First-principles data

Within r2SCAN, the 99Ru Mössbauer spectrum of tetragonal CrCoRu<sub>2</sub> (P4/mmm, #123) is found to have an isomer shift against Ru metal (Ru) of 0.06 mm/s, a quadrupole coupling (Ru) of 0.24 mm/s, a field gradient Vzz (Ru) of 3.04 ×10²¹ V/m² and a field gradient's asymmetry (Ru) of 0.41.
The 99Ru Mössbauer spectrum of tetragonal Zr<sub>2</sub>V<sub>2</sub>Ru (I4/mmm, #139) was studied in r2SCAN, where its isomer shift against Ru metal (Ru) equals -0.02 mm/s, its quadrupole coupling (Ru) equals -0.24 mm/s, its field gradient Vzz (Ru) equals -3.07 ×10²¹ V/m² and its field gradient's asymmetry (Ru) equals 0.08.
The 99Ru Mössbauer spectrum of rhombohedral Ba<sub>2</sub>NiRuGa<sub>6</sub> (R-3m, #166) was studied in r2SCAN, where its isomer shift against Ru metal (Ru) equals -0.36 mm/s, its quadrupole coupling (Ru) equals -0.10 mm/s, its field gradient Vzz (Ru) equals -1.35 ×10²¹ V/m² and its field gradient's asymmetry (Ru) equals 0.00.
The 99Ru Mössbauer spectrum of monoclinic PaRuGa<sub>2</sub> (P2<sub>1</sub>/m, #11) was studied in r2SCAN, where its isomer shift against Ru metal (Ru) equals -0.18 mm/s, its quadrupole coupling (Ru) equals 1.66 mm/s, its field gradient Vzz (Ru) equals 21.5 ×10²¹ V/m² and its field gradient's asymmetry (Ru) equals 0.22.
Within r2SCAN, the 99Ru Mössbauer spectrum of tetragonal Mg<sub>2</sub>Ru<sub>2</sub>Sn (P4/mbm, #127) is found to have an isomer shift against Ru metal (Ru) of -0.35 mm/s, a quadrupole coupling (Ru) of 0.59 mm/s, a field gradient Vzz (Ru) of 7.59 ×10²¹ V/m² and a field gradient's asymmetry (Ru) of 0.17.
The 99Ru Mössbauer spectrum of orthorhombic Ru<sub>2</sub>ZrSi (Cmcm, #63) was studied in r2SCAN, where its isomer shift against Ru metal (Ru) equals -0.27 mm/s, its quadrupole coupling (Ru) equals -0.67 mm/s, its field gradient Vzz (Ru) equals -8.66 ×10²¹ V/m² and its field gradient's asymmetry (Ru) equals 0.78.
The 99Ru Mössbauer spectrum of orthorhombic W<sub>2</sub>RuIr (Pmma, #51) was studied in r2SCAN, where its isomer shift against Ru metal (Ru) equals -0.01 mm/s, its quadrupole coupling (Ru) equals -0.04 mm/s, its field gradient Vzz (Ru) equals -0.47 ×10²¹ V/m² and its field gradient's asymmetry (Ru) equals 0.10.
Within r2SCAN, the 99Ru Mössbauer spectrum of monoclinic Ti<sub>2</sub>Ta<sub>8</sub>Ru (C2/m, #12) is found to have an isomer shift against Ru metal (Ru) of 0.07 mm/s, a quadrupole coupling (Ru) of 0.08 mm/s, a field gradient Vzz (Ru) of 1.02 ×10²¹ V/m² and a field gradient's asymmetry (Ru) of 0.66.
Within r2SCAN, the 99Ru Mössbauer spectrum of tetragonal YRu<sub>2</sub>Ga<sub>2</sub>B (P4/mmm, #123) is found to have an isomer shift against Ru metal (Ru) of -0.34 mm/s, a quadrupole coupling (Ru) of -0.53 mm/s, a field gradient Vzz (Ru) of -6.81 ×10²¹ V/m² and a field gradient's asymmetry (Ru) of 0.42.
The 99Ru Mössbauer spectrum of tetragonal La<sub>5</sub>Ru<sub>2</sub>Ge (I4/mcm, #140) was studied in r2SCAN, where its isomer shift against Ru metal (Ru) equals 0.19 mm/s, its quadrupole coupling (Ru) equals -0.37 mm/s, its field gradient Vzz (Ru) equals -4.78 ×10²¹ V/m² and its field gradient's asymmetry (Ru) equals 0.23.
The 99Ru Mössbauer spectrum of monoclinic La<sub>2</sub>Ru<sub>2</sub>Ge<sub>2</sub>C (C2/m, #12) was studied in r2SCAN, where its isomer shift against Ru metal (Ru) equals -0.18 mm/s, its quadrupole coupling (Ru) equals 0.15 mm/s, its field gradient Vzz (Ru) equals 1.98 ×10²¹ V/m² and its field gradient's asymmetry (Ru) equals 0.96.
The 99Ru Mössbauer spectrum of trigonal BaHfRuO<sub>6</sub> (P312, #149) was studied in r2SCAN, where its isomer shift against Ru metal (Ru) equals 0.28 mm/s, its quadrupole coupling (Ru) equals -0.98 mm/s, its field gradient Vzz (Ru) equals -12.7 ×10²¹ V/m² and its field gradient's asymmetry (Ru) equals 0.07.
The 99Ru Mössbauer spectrum of rhombohedral La<sub>6</sub>NiRuIn<sub>2</sub> (R-3, #148) was studied in r2SCAN, where its isomer shift against Ru metal (Ru) equals 0.28 mm/s, its quadrupole coupling (Ru) equals 0.06 mm/s, its field gradient Vzz (Ru) equals 0.80 ×10²¹ V/m² and its field gradient's asymmetry (Ru) equals 0.02.
The 99Ru Mössbauer spectrum of monoclinic NiRuSb<sub>4</sub> (P2/m, #10) was studied in r2SCAN, where its isomer shift against Ru metal (Ru) equals -0.52 mm/s, its quadrupole coupling (Ru) equals 0.88 mm/s, its field gradient Vzz (Ru) equals 11.3 ×10²¹ V/m² and its field gradient's asymmetry (Ru) equals 0.61.
Within r2SCAN, the 99Ru Mössbauer spectrum of rhombohedral Sc<sub>4</sub>Ru<sub>2</sub>ZnSn (R-3m, #166) is found to have an isomer shift against Ru metal (Ru) of -0.02 mm/s, a quadrupole coupling (Ru) of -0.05 mm/s, a field gradient Vzz (Ru) of -0.60 ×10²¹ V/m² and a field gradient's asymmetry (Ru) of 0.00.
Within r2SCAN, the 99Ru Mössbauer spectrum of monoclinic La<sub>6</sub>Ru<sub>2</sub>Sn (C2/m, #12) is found to have an isomer shift against Ru metal (Ru) of 0.03 mm/s, a quadrupole coupling (Ru) of 0.88 mm/s, a field gradient Vzz (Ru) of 11.4 ×10²¹ V/m² and a field gradient's asymmetry (Ru) of 0.33.
The 99Ru Mössbauer spectrum of tetragonal Mg<sub>4</sub>Ru (I4/m, #87) was studied in r2SCAN, where its isomer shift against Ru metal (Ru) equals -0.51 mm/s, its quadrupole coupling (Ru) equals -0.37 mm/s, its field gradient Vzz (Ru) equals -4.76 ×10²¹ V/m² and its field gradient's asymmetry (Ru) equals 0.00.
The 99Ru Mössbauer spectrum of Li2AgRuF8 (Cmmm) was studied in r2SCAN, where its isomer shift against Ru metal (Ru) equals -0.23 mm/s, its quadrupole coupling (Ru) equals 0.86 mm/s, its field gradient Vzz (Ru) equals 11.1 ×10²¹ V/m² and its field gradient's asymmetry (Ru) equals 0.16.
Within r2SCAN, the 99Ru Mössbauer spectrum of double perovskite Ba<sub>2</sub>LuRuO<sub>6</sub> is found to have an isomer shift against Ru metal (Ru) of 0.06 mm/s, a quadrupole coupling (Ru) of 0.00 mm/s, a field gradient Vzz (Ru) of 0.006 ×10²¹ V/m² and a field gradient's asymmetry (Ru) of 0.00.
The 99Ru Mössbauer spectrum of LaNbRuGe2 (I-4m2) was studied in r2SCAN, where its isomer shift against Ru metal (Ru) equals -0.43 mm/s, its quadrupole coupling (Ru) equals 0.52 mm/s, its field gradient Vzz (Ru) equals 6.68 ×10²¹ V/m² and its field gradient's asymmetry (Ru) equals 0.00.
The 99Ru Mössbauer spectrum of Mo3RuB3 (Cmcm) was studied in r2SCAN, where its isomer shift against Ru metal (Ru) equals -0.07 mm/s, its quadrupole coupling (Ru) equals 0.42 mm/s, its field gradient Vzz (Ru) equals 5.36 ×10²¹ V/m² and its field gradient's asymmetry (Ru) equals 0.52.
Within r2SCAN, the 99Ru Mössbauer spectrum of triclinic La<sub>2</sub>Ru<sub>2</sub>In<sub>3</sub> (P-1, #2) is found to have an isomer shift against Ru metal (Ru) of -0.54 mm/s, a quadrupole coupling (Ru) of 1.19 mm/s, a field gradient Vzz (Ru) of 15.3 ×10²¹ V/m² and a field gradient's asymmetry (Ru) of 0.19.
Within r2SCAN, the 99Ru Mössbauer spectrum of tetragonal NiRuIrPt (P4mm, #99) is found to have an isomer shift against Ru metal (Ru) of -0.15 mm/s, a quadrupole coupling (Ru) of -0.08 mm/s, a field gradient Vzz (Ru) of -1.03 ×10²¹ V/m² and a field gradient's asymmetry (Ru) of 0.00.
Within r2SCAN, the 99Ru Mössbauer spectrum of cubic Ca<sub>2</sub>RuH<sub>6</sub> (Fm-3m, #225) is found to have an isomer shift against Ru metal (Ru) of -0.14 mm/s and a quadrupole coupling (Ru) of 0.00 mm/s.